Computed values

compound  symmetry  case  functional  remark  result
unmodified copper (100)  -  ordered monolayer of the carboxylic acid C11H5F17O2 (R-COOH → RCOO* + ½ H2, R = 1H,1H,2H,2H-perfluorodecyl), Γ = 3.16 molecules nm⁻², 1/cell  optB88-vdW on rev-vdW-DF2 geometries  not checked against measurements; noisy by about 0.05 eV  bare-surface work function Φ_0 4.85 eV
MoNi3  Pmmn  with the a axis shorter than b  hybrid DFT (HSE06)  not checked against measurements; this method has a lower state, which isn't used  ballistic conductance per unit area across the (001) plane 0.408 ×10¹⁵ S/m²; ballistic conductance per unit area across the (100) plane 0.409 ×10¹⁵ S/m²; ballistic conductance per unit area across the (010) plane 1.21 ×10¹⁵ S/m²; ballistic conductance per unit area across the (110) plane 0.813 ×10¹⁵ S/m²; ballistic conductance per unit area across the (101) plane 0.428 ×10¹⁵ S/m²; ballistic conductance per unit area across the (011) plane 0.839 ×10¹⁵ S/m²
reduced-density amorphous InGaZnO₄ (ρ = 5.24 g cm⁻³)  -  Zn atom (neighbours O at 1.89, 1.92, 2.05 and 2.08 Å; nearest metal In at 2.92 Å; 2.36 Å from the defect) at interstitial H (charge +1; as a hydroxyl; nearest metals Zn at 2.4 Å, In at 2.5 Å, In at 2.7 Å, In at 2.7 Å and Zn at 3.6 Å)  DFT (r2SCAN)  such values missed their lab check; a learned potential made the glass  ⁶⁷Zn quadrupole coupling C_Q (eQV_zz/h) 21.4 MHz; electric field gradient asymmetry parameter 0.85
non-crystalline In–Ga–Zn oxide with [In]:[Ga]:[Zn] = 10:1:1  -  In atom (bonded to 6 O; 3.65 Å from the defect) at an O vacancy holding one H (charge +1; as H on metal; the missing O was bonded to 4 In; nearest metals In at 2.0 Å, In at 2.3 Å, In at 2.6 Å, In at 2.7 Å and Ga at 3.4 Å)  LAK on r²SCAN geometries  such values missed their lab check, which had only other elements; a learned potential made the glass; the sign means little, as η is near 1  ¹¹⁵In quadrupolar coupling constant C_Q -252 MHz